## Y in place of Hf at the 180° domain wall on (110) in polar orthorhombic (Pca21) HfO2, with the tetragonal pattern reversed and the polar layers in register, charge -1, defect at (0, 0, 0) of the non-polar parent's cell, one defect per 73 Å² of wall
HSE06 on r²SCAN+rVV10 geometries results
remark: not checked against measurements; uncorrected for its images' field, which can attract the wall
binding energy to the wall (positive if they attract): 0.049 eV
size of its energy difference between the two domains: 0.001 eV

## cubic ordered Si0.5Ge0.5 (F-43m), Ge recoil, struck atom bonded to 4 Si, 144 atoms per cell, 0 K, momentum transfer along [1 0.08 0.09], 55° off the direction to a bonded atom, Si lying 4.4 Å downrange at a lateral offset of 1.4 Å
r²SCAN molecular dynamics results
greatest kinetic energy of any other atom (after a recoil of 6.91 eV): 0.8 eV
greatest kinetic energy of any other atom (after a recoil of 8.29 eV): 0.9 eV
greatest kinetic energy of any other atom (after a recoil of 9.95 eV): 0.6 eV
greatest kinetic energy of any other atom (after a recoil of 11.9 eV): 1.1 eV
greatest kinetic energy of any other atom (after a recoil of 14.3 eV): 1.5 eV
greatest kinetic energy of any other atom (after a recoil of 17.2 eV): 2.5 eV

## clean β-Mo2N(001), etch step HBr(g) → Br (on 2 Mo) + H (on 1 N) (HBr splitting its H-Br bond, starting over Mo and N), surface unit cell of 1.44 nm²
r²SCAN+rVV10 results
remark: r2SCAN+rVV10's magnetism here may be an artefact; the surface is metastable, as it has a lower form
Bader charge of the reacting N atom at the transition state: -1.55 e
Bader charge of the reacting Mo atom at the transition state: 0.97 e
Bader charge of the reacting Br atom at the transition state: -0.25 e
Bader charge of the reacting H atom at the transition state: 0.23 e

## Sb(OEt)3 adsorbed on bare Cu(111), coverage 0.67 per nm², intact
r²SCAN+rVV10 results
remark: this method missed its lab check; partly dissociated, with a bond stretched by over 18%
adsorption energy (negative if bound): -2.25 eV

## monoclinic (P21/c) Hf0.5Zr0.5O2 with Ca on 3.12% of the cation sites and compensating vacancies on 1.56% of the O sites, clamped to the polar phase's (001) plane at -2% biaxial strain, in its own lowest orientation, one quasi-random Zr16Hf15CaO63 cell
HSE06 on r²SCAN+rVV10 geometries results
remark: not checked against measurements
energy relative to the polar Pca21 film: -42.9 meV per formula unit

## SiO2-on-silicon system with (110) substrate orientation, Si atom (bonded to 2 O at 1.62 to 1.63 Å and 1 Si at 2.34 Å; 0.0 Å from the defect's centre; 1.4 Å into the amorphous SiO2 from the interface) at a Si dangling bond (backed by two O and one Si) (charge 0; spin moment 1 μB; 1.4 Å into the amorphous SiO2 from the interface) in a stack
hybrid DFT (HSE06) results
remark: one small model of the interface
intrinsic-atomic-orbital (IAO) charge of Si (ground state): 1.03 e

## clean (110)-oriented GaAs surface, reaction AsH3(g) → AsH2* + H* (dissociative adsorption; AsH2 goes to the Ga atom and H to the As atom) at two bonded surface atoms (bare Ga and bare As), surface cell area 1.35 nm²
r²SCAN+rVV10 results
remark: not checked against measurements
adsorption energy before reaction (negative if bound): -0.66 eV
reaction energy (from the separated reactants to the product): -0.73 eV

## monoclinic hafnium dioxide, Nb-for-Hf substitution (Nb_Hf), charge -1, spin 1, about C1 symmetry, nucleus: Nb with 7 O at 2.11 to 2.28 Å, part of the defect and with the most spin
hybrid DFT (HSE06) results
remark: transition-metal guests' couplings missed their lab check; much of the isotropic part may be the PAW potential's error; the PAW potential put a test molecule's isotropic part far off; the orbital term is left out, and may be large
principal ⁹³Nb hyperfine value (smallest in size): -205 MHz
principal ⁹³Nb hyperfine value (middle in size): -259 MHz
principal ⁹³Nb hyperfine value (largest in size): -306 MHz
core-polarization part of the isotropic ⁹³Nb hyperfine coupling: -43.8 MHz

## gaseous InBr3(NCMe)⁻, doublet, in loosely held pieces, anion of: (acetonitrile)tribromoindium
ωB97X-D3(BJ) results
Hirshfeld charge on the In atom: 0.22 e
Hirshfeld charge on each Br atom: -0.37 e
Hirshfeld spin population on the In atom: 0.65
Hirshfeld spin population on each Br atom: 0.12

## crystalline InGaZnO4 (R3m) at a substitutional Lu doping level of 3.1×10²¹/cm³ (Zn-site fraction 25%), layered Ga/Zn ordering, periodically repeated neutral impurities, r2SCAN lattice of the pure host crystal, spin-orbit coupling not included
DFT (r2SCAN) results
remark: not checked against measurements
Fermi level above the conduction band edge: 1.948 eV

## amorphous In-Ga-Zn oxide (In:Ga:Zn = 2:1:1), O atom (bonded to 2 In and 1 Ga; 2.67 Å from the defect) at interstitial H (charge +1; as a hydroxyl; nearest metals In at 2.5 Å, Ga at 2.7 Å, In at 2.7 Å, In at 2.8 Å and In at 3.1 Å)
LAK on r²SCAN geometries results
remark: such values missed their lab check; a learned potential made the glass
quadrupole coupling C_Q of ¹⁷O: 4.54 MHz

## AlN(10-10), with one NH2 on each top Al and one H on each top N, band of the twist of NH2 bonded to Al and Hf (mixed with the wag of NH2 bonded to Al and Hf; one mode per cell) at the reacting site after the step N-H* + Hf(NMe2)4 → N-Hf(NMe2)3* + HNMe2, 0.9 nm² cell
r²SCAN+rVV10 results
remark: not checked against measurements; noisy force constants; the product may have lower forms
infrared intensity (per cell, field normal to the surface): 19 km/mol

## BN (F-43m), P on B's site, neutral, 1e20 defects/cm³
r²SCAN + T-matrix and Boltzmann transport results
remark: this method missed its lab check
lattice thermal conductivity at 200 K: 707 W/(m K)
lattice thermal conductivity at 400 K: 295 W/(m K)
lattice thermal conductivity at 600 K: 240 W/(m K)

## bare Ru(0001), tetrakis(dimethylamido)hafnium adsorbed on a full inhibitor layer of iodoethane (bound by EtI → C2H4* + I* + ½ H2; 2.5 per nm²), 1.57 nm² cell
optB88-vdW//r²SCAN+rVV10 results
remark: not checked against measurements
molecular adsorption energy (negative if bound): -1.08 eV

## gaseous IrI(CO)3⁻, doublet, anion of: tricarbonyliodoiridium
ωB97X-D3(BJ) results
Ir-I distance: 2.704 Å
shortest Ir-C distance (center to ligand): 1.856 Å
longest Ir-C distance (center to ligand): 1.910 Å
smallest C-Ir-C angle: 96 degrees
largest C-Ir-C angle: 151 degrees
smallest C-Ir-I angle: 91 degrees

## Co(EtCp) adsorbed on Al/Co-terminated CoAl(110)
rev-vdW-DF2 results
shortest bond from adsorbate Co to surface Co: 2.26 Å
shortest bond from adsorbate Co to surface Al: 2.56 Å
longest C-C bond length within the adsorbate: 1.53 Å
longest Co-C bond length within the adsorbate: 2.13 Å